SrYZn2Ga2 (space group P-3m1), (11-20) surface, 4.4 Å film | HISS (remark: doubtful) | work function: 3.46 eV